Simulation summary

PBEsol predicts that a hcp Re(11-20) slab (t_film = 9.6 Å) has a mean nearest-neighbour (NN) spacing of 2.568 angstrom, a slab thickness between the outermost nuclei of 7.946 angstrom and a min. internuclear distance of 2.526 angstrom.

PBEsol predicts that the (111) surface of Pd (Fm-3m) (6.7 Å film) has a mean nearest-neighbour (NN) spacing of 2.740 angstrom, a slab thickness between the outermost nuclei of 4.474 angstrom and a min. internuclear distance of 2.740 angstrom.

PBEsol predicts that a Sr4As2O(100) slab (I4/mmm) (t_film = 12.0 Å) has a mean nearest-neighbour (NN) spacing of 2.712 angstrom, a slab thickness between the outermost nuclei of 10.11 angstrom and a min. internuclear distance of 2.409 angstrom.

PBE gives a NiFe(110) slab (P4mm) (t_film = 7.1 Å) a mean nearest-neighbour (NN) spacing of 2.460 angstrom, a slab thickness between the outermost nuclei of 5.329 angstrom and a min. internuclear distance of 2.443 angstrom.

PBE predicts that a Ru2N(11-20) slab (R-3m) (t_film = 6.9 Å) has a mean nearest-neighbour (NN) spacing of 1.885 angstrom, a slab thickness between the outermost nuclei of 7.615 angstrom and a min. internuclear distance of 1.820 angstrom.

LDA gives a Mg2CdZnO4(11-20) slab (P3m1) (t_film = 4.9 Å) a mean nearest-neighbour (NN) spacing of 1.915 angstrom, a slab thickness between the outermost nuclei of 3.656 angstrom and a min. internuclear distance of 1.835 angstrom.

PBE predicts that a slab cut parallel to the (110) plane of V2CB (~8 Å thick ({100} of the parent cubic lattice), outermost V replaced by Cr) has a mean nearest-neighbour (NN) spacing of 2.013 angstrom, a height difference Δz between the highest and lowest atoms of 6.535 angstrom and a distance from a substituent to the closest unsubstituted atom of the slab of 1.880 angstrom.

PBE predicts that a PtSeTe(11-20) slab (P3m1) (t_film = 9.8 Å) has a mean nearest-neighbour (NN) spacing of 2.528 angstrom, a slab thickness between the outermost nuclei of 8.092 angstrom and a min. internuclear distance of 2.425 angstrom.

PBE gives a ZnS(11-20) slab (R3m) (t_film = 9.6 Å) a mean nearest-neighbour (NN) spacing of 2.308 angstrom, a slab thickness between the outermost nuclei of 7.963 angstrom and a min. internuclear distance of 2.260 angstrom.

PBEsol gives a CuZn(10-10) slab (R-3m) (t_film = 5.3 Å) a mean nearest-neighbour (NN) spacing of 2.477 angstrom, a slab thickness between the outermost nuclei of 4.512 angstrom and a min. internuclear distance of 2.437 angstrom.

PBE gives an orthorhombic KO4Cl(001) slab (t_film = 3.7 Å) a mean nearest-neighbour (NN) spacing of 1.695 angstrom, a slab thickness between the outermost nuclei of 2.718 angstrom and a min. internuclear distance of 1.457 angstrom.

PBE gives the (010) surface of InAlSb2 (Cm) (11.5 Å film) a mean nearest-neighbour (NN) spacing of 2.861 angstrom, a slab thickness between the outermost nuclei of 9.526 angstrom and a min. internuclear distance of 2.781 angstrom.

r²SCAN predicts that the (001) surface of GaAlS3 (C2/m) (20.3 Å film) has a mean nearest-neighbour (NN) spacing of 2.270 angstrom and a slab thickness between the outermost nuclei of 19.23 angstrom.

PBEsol predicts that a Ni2SiGe(110) slab (Pmc21) (t_film = 8.7 Å) has a mean nearest-neighbour (NN) spacing of 2.278 angstrom, a slab thickness between the outermost nuclei of 7.752 angstrom and a min. internuclear distance of 2.246 angstrom.

r²SCAN gives a TaVO5(010) slab (P21/m) (t_film = 9.3 Å) a mean nearest-neighbour (NN) spacing of 1.775 angstrom, a slab thickness between the outermost nuclei of 8.492 angstrom and a min. internuclear distance of 1.580 angstrom.

PBE gives the (11-20) surface of Cr2CO (P-6m2) (4.1 Å film) (remark: doubtful) a mean nearest-neighbour (NN) spacing of 1.946 angstrom, a slab thickness between the outermost nuclei of 2.714 angstrom and a min. internuclear distance of 1.926 angstrom.

r²SCAN gives the (100) surface of marcasite-type FeSe2 (Pnnm) (21.2 Å film) a mean nearest-neighbour (NN) spacing of 2.337 angstrom, a slab thickness between the outermost nuclei of 21.10 angstrom and a min. internuclear distance of 2.244 angstrom.

PBEsol predicts that a slab cut parallel to the (100) plane of Ca3Hg2 (roughly 8 Å in thickness, outermost Hg sites occupied by Ag) has a mean nearest-neighbour (NN) spacing of 3.001 angstrom, a height difference Δz between the highest and lowest atoms of 6.650 angstrom and a distance from a substituent to the closest unsubstituted atom of the slab of 2.918 angstrom.

r²SCAN predicts that a BiCuSeO(100) slab (P4/nmm) (t_film = 3.9 Å) has a mean nearest-neighbour (NN) spacing of 2.224 angstrom, a slab thickness between the outermost nuclei of 2.084 angstrom and a min. internuclear distance of 2.098 angstrom.

PBEsol gives a Cu2GeTe3(100) slab (Imm2) (t_film = 6.4 Å) a mean nearest-neighbour (NN) spacing of 2.512 angstrom, a slab thickness between the outermost nuclei of 4.741 angstrom and a min. internuclear distance of 2.479 angstrom.

PBEsol predicts that a KLiNb2Se4(11-20) slab (P-3m1) (t_film = 7.0 Å) has a mean nearest-neighbour (NN) spacing of 2.607 angstrom, a slab thickness between the outermost nuclei of 6.782 angstrom and a min. internuclear distance of 2.494 angstrom.

r²SCAN+D3(BJ) gives a sheet of epsilon-GaTe (P-6m2) (1 layer) a mean nearest-neighbour (NN) spacing of 2.546 angstrom, a height difference Δz between the highest and lowest atoms of 4.949 angstrom and an a-axis lattice constant of 4.068 angstrom.

PBE gives an YSc4N5(010) slab (Immm) (t_film = 9.2 Å) a mean nearest-neighbour (NN) spacing of 2.220 angstrom, a slab thickness between the outermost nuclei of 7.131 angstrom and a min. internuclear distance of 2.172 angstrom.

PBEsol predicts that a MnZn(110) slab (Pm-3m) (t_film = 6.2 Å) has a mean nearest-neighbour (NN) spacing of 2.543 angstrom, a slab thickness between the outermost nuclei of 4.334 angstrom and a min. internuclear distance of 2.539 angstrom.

PBE predicts that a beta-Sn3N4(0001) slab (t_film = 6.9 Å) has a mean nearest-neighbour (NN) spacing of 2.016 angstrom, a slab thickness between the outermost nuclei of 5.979 angstrom and a min. internuclear distance of 1.979 angstrom.

PBEsol gives a La2Bi(100) slab (I4/mmm) (t_film = 4.6 Å) a mean nearest-neighbour (NN) spacing of 3.258 angstrom, a slab thickness between the outermost nuclei of 2.832 angstrom and a min. internuclear distance of 3.225 angstrom.

PBEsol predicts that an In3Al2AsSb4(11-20) slab (R3m) (t_film = 8.9 Å) has a mean nearest-neighbour (NN) spacing of 2.669 angstrom, a slab thickness between the outermost nuclei of 7.682 angstrom and a min. internuclear distance of 2.469 angstrom.

PBE gives a VMnP(100) slab (P4/nmm) (t_film = 6.9 Å) (remark: doubtful) a mean nearest-neighbour (NN) spacing of 2.348 angstrom, a slab thickness between the outermost nuclei of 5.588 angstrom and a min. internuclear distance of 2.305 angstrom.

PBE predicts that an isolated sheet of Hf2Se3S has a mean nearest-neighbour (NN) spacing of 2.615 angstrom, a height difference Δz between the highest and lowest atoms of 3.190 angstrom, an a-axis lattice constant of 3.740 angstrom, a lattice constant b of 6.464 angstrom, an average nearest-neighbor distance around S (CN = 3) of 2.549 angstrom and an average nearest-neighbor distance around Se (CN = 3) of 2.686 angstrom.

PBEsol gives an isolated sheet of BiSb3Te2Se4 a mean nearest-neighbour (NN) spacing of 2.848 angstrom, a height difference Δz between the highest and lowest atoms of 7.348 angstrom, an a-axis lattice constant of 4.101 angstrom, a lattice constant b of 7.095 angstrom, an average nearest-neighbor distance around Te (CN = 3) of 3.031 angstrom and an average nearest-neighbor distance around Se (CN = 3) of 2.862 angstrom.

PBEsol predicts that an AuCuSn2(11-20) slab (P-3m1) (t_film = 8.5 Å) has a mean nearest-neighbour (NN) spacing of 2.656 angstrom, a slab thickness between the outermost nuclei of 6.383 angstrom and a min. internuclear distance of 2.629 angstrom.

PBEsol predicts that the (101) surface of CuO (P42/mmc) (5.0 Å film) has a mean nearest-neighbour (NN) spacing of 1.837 angstrom, a slab thickness between the outermost nuclei of 3.507 angstrom and a min. internuclear distance of 1.814 angstrom.